Calculated properties

DFT-PBE run on Sr2RuSnO6 (space group P4/mmm) (remark: doubtful) finished: largest local magnetic moment (spin contribution) = 1.058 μ_B